First-principles data

a single Nb adatom at a close-packed step of Ag(100) was studied in transition-state theory on r²SCAN+rVV10 (remark: this method missed its lab check on barriers; the adatom is metastable, as it's lower once it enters or rearranges the surface), where its k_terrace per path for hopping (T = 25 °C) equals 200 s⁻¹, its k_terrace per path for hopping (T = 100 °C) equals 22000 s⁻¹, its k_terrace per path for hopping (T = 250 °C) equals 4.7e+06 s⁻¹ and its k_terrace per path for hopping (T = 400 °C) equals 9.1e+07 s⁻¹.
Within transition-state theory on r²SCAN+rVV10 with PBEsol's prefactor, a single Zr atom adsorbed at the B step edge (triangular microfacet) of Hf(0001) (remark: this method missed its lab check on barriers; the slab's magnetism may be an artefact; only a scale, as the barrier is under 3 kT) is found to have a k_terrace per path for hopping (T = 25 °C) of 1.6e+11 s⁻¹, a k_terrace per path for hopping (T = 100 °C) of 2.5e+11 s⁻¹, a k_terrace per path for hopping (T = 250 °C) of 4.1e+11 s⁻¹ and a k_terrace per path for hopping (T = 400 °C) of 5.5e+11 s⁻¹.
Within transition-state theory on r²SCAN+rVV10 with PBEsol's prefactor, a single Co adatom at an A step (with a square microfacet) of Pd(111) (remark: this method missed its lab check on barriers; the adatom is metastable, as it's lower once it enters or rearranges the surface; the slab's magnetism may be an artefact) is found to have a k_terrace per path for hopping (T = 25 °C) of 3.1e+10 s⁻¹ and a k_terrace per path for hopping (T = 100 °C) of 7.7e+10 s⁻¹.
Within transition-state theory on r²SCAN+rVV10 with PBEsol's prefactor, a single Fe atom adsorbed at the B step edge (triangular microfacet) of Rh(111) (remark: this method missed its lab check on barriers; the slab's magnetism may be an artefact) is found to have a k_terrace per path for hopping (T = 25 °C) of 8.1e+08 s⁻¹, a k_terrace per path for hopping (T = 100 °C) of 4.2e+09 s⁻¹, a k_terrace per path for hopping (T = 250 °C) of 2.7e+10 s⁻¹ and a k_terrace per path for hopping (T = 400 °C) of 7.5e+10 s⁻¹.
Within transition-state theory on PBEsol with r²SCAN+rVV10's prefactor, Pd adatom at a close-packed Cu(100) step (remark: the same calculation in r2SCAN+rVV10 missed its lab check on barriers) is found to have a k_terrace per path for hopping (T = 25 °C) of 0.44 s⁻¹, a k_terrace per path for hopping (T = 100 °C) of 170 s⁻¹, a k_terrace per path for hopping (T = 250 °C) of 150000 s⁻¹ and a k_terrace per path for hopping (T = 400 °C) of 6.2e+06 s⁻¹.
Within transition-state theory on r²SCAN+rVV10, a single Co atom adsorbed at the B step edge (triangular microfacet) of Os(0001) (remark: this method missed its lab check on barriers) is found to have a k_terrace per path for hopping (T = 25 °C) of 2.1e+08 s⁻¹, a k_terrace per path for hopping (T = 100 °C) of 1.5e+09 s⁻¹, a k_terrace per path for hopping (T = 250 °C) of 1.3e+10 s⁻¹ and a k_terrace per path for hopping (T = 400 °C) of 4.4e+10 s⁻¹.
Within transition-state theory on r²SCAN+rVV10 with PBEsol's prefactor, a single Nb adatom at a B step (with a triangular microfacet) of Ru(0001) (remark: this method missed its lab check on barriers; the slab's magnetism may be an artefact) is found to have a k_terrace per path for hopping (T = 25 °C) of 6700 s⁻¹, a k_terrace per path for hopping (T = 100 °C) of 370000 s⁻¹, a k_terrace per path for hopping (T = 250 °C) of 3.5e+07 s⁻¹ and a k_terrace per path for hopping (T = 400 °C) of 4.4e+08 s⁻¹.
a single Al adatom at a B-type step on Al(111) with 50% W in the edge row, at every other site was studied in transition-state theory on RPBE with r²SCAN+rVV10's prefactor (remark: the same calculation in r2SCAN+rVV10 missed its lab check on barriers; the added element's arrangement is assumed; only a scale, as the barrier is under 3 kT), where its k_terrace per path for hopping (T = 25 °C) equals 1.8e+12 s⁻¹, its k_terrace per path for hopping (T = 100 °C) equals 1.9e+12 s⁻¹, its k_terrace per path for hopping (T = 250 °C) equals 2e+12 s⁻¹ and its k_terrace per path for hopping (T = 400 °C) equals 2e+12 s⁻¹.